Simulation summary

r2SCAN+rVV10 run on cubic BiRh4Sc3Te3Ti(110) [P-43m] finished: surface energy σ = 1.41 J/m^2
HSE06 run on orthorhombic O3W [Ima2] finished: absolute Raman efficiency of the dominant line above 50 cm⁻¹ at the HSE06 level = 987.2 10⁻⁹ per cm and steradian, total Raman dS/dΩ (HSE06, non-LO modes with ω > 50 cm⁻¹) = 3699.0 10⁻⁹ per cm and steradian, integrated intensity of the strongest Raman mode normalized to the total spectral area, calculated with HSE06 = 27 %, highest Γ-point phonon frequency without LO–TO splitting (HSE06) = 818 cm-1
PBEsol run on cubic C15Hf10Ta6 [Im-3m] finished: volume per atom = 12.0 Å3/atom
r2SCAN run on monoclinic BiC2PtTaTi2(001) [P2/m] finished: surface energy σ = 0.24 J/m^2